| Crystal | Space group | Method | Vibrational free energy F_vib at T = 50 K [meV atom⁻¹] | Vibrational free energy F_vib at T = 100 K [meV atom⁻¹] | Vibrational free energy F_vib at T = 200 K [meV atom⁻¹] | Vibrational free energy F_vib at T = 298 K [meV atom⁻¹] | Vibrational free energy F_vib at T = 600 K [meV atom⁻¹] | Vibrational free energy F_vib at T = 1000 K [meV atom⁻¹] |
|---|---|---|---|---|---|---|---|---|
| usovite-type Ba2CaCuCr2F14 | - | r2SCAN+U | 50 | 48 | 35 | 13 | -93 | -290 |
| tetragonal Li2BeSiS4 | I-4, No. 82 | r2SCAN meta-GGA | 60 | 58 | 49 | 32 | -58 | -233 |
| cubic Ir3Sn7 | Im-3m, No. 229 | r2SCAN meta-GGA | 23 | 18 | -5 | -40 | -190 | -450 |
| Cu2MgCr4S8 | R-3m | r2SCAN meta-GGA | 44 | 42 | 30 | 8 | -100 | -302 |
| Cu2Al2TeSe3 | C2 | r2SCAN meta-GGA | 32 | 28 | 8 | -23 | -159 | -400 |
| NaYS2 | R-3m | r2SCAN meta-GGA | 34 | 32 | 16 | -11 | -135 | -358 |
| hexagonal KSnAs | P63mc, No. 186 | r2SCAN+rVV10 | 22 | 15 | -11 | -49 | -209 | -480 |
| aravaipaite (Pb3AlF9·H2O) | P-1, No. 2 | r2SCAN meta-GGA | 78 | 75 | 59 | 35 | -75 | -275 |
| orthorhombic Na3PtH4 | Cmcm, No. 63 | r2SCAN meta-GGA | 107 | 104 | 90 | 69 | -26 | -200 |
| triclinic In2CrF6 | P-1, No. 2 | r2SCAN+U | 44 | 41 | 26 | 2 | -113 | -324 |
| P2O5 | Fdd2 | r2SCAN meta-GGA | 106 | 104 | 97 | 84 | 17 | -122 |
| hexagonal NaHg2O2I | P6222, No. 180 | r2SCAN meta-GGA | 36 | 29 | 4 | -30 | -177 | -430 |
| tetragonal Sn2GeSi | I-42d, No. 122 | r2SCAN meta-GGA | 33 | 29 | 9 | -21 | -156 | -394 |
| glauberite Na2Ca(SO4)2 | - | r2SCAN meta-GGA | 84 | 82 | 72 | 54 | -33 | -199 |
| monoclinic KGdGeS4 | P21, No. 4 | r2SCAN+rVV10 | 35 | 31 | 12 | -17 | -148 | -381 |
| LaZrF7 | P21 | r2SCAN meta-GGA | 45 | 41 | 25 | 0.0 | -117 | -331 |
| Na2Co(SeO4)2·2H2O | P-1 | r2SCAN+U | 121 | 119 | 110 | 95 | 16 | -136 |
| TiAs2O7 | P21/c | r2SCAN meta-GGA | 79 | 77 | 69 | 54 | -27 | -186 |
| tetragonal Mg2B24C | P-4n2, No. 118 | r2SCAN meta-GGA | 128 | 127 | 126 | 121 | 84 | -12 |
| trigonal BaRhRuO6 | P312, No. 149 | r2SCAN meta-GGA | 65 | 62 | 52 | 34 | -58 | -235 |
| rhombohedral Zn3BeS4 | R3m, No. 160 | r2SCAN meta-GGA | 47 | 44 | 31 | 9 | -100 | -302 |
| tetragonal Dy2Pd2Cd | P4/mbm, No. 127 | r2SCAN meta-GGA | 16 | 8 | -24 | -67 | -244 | -540 |
| trigonal AlSnO3 | P-31m, No. 162 | r2SCAN meta-GGA | 78 | 76 | 69 | 56 | -19 | -172 |
| orthorhombic TlF3 | Pnma, No. 62 | r2SCAN meta-GGA | 43 | 40 | 25 | 1 | -115 | -326 |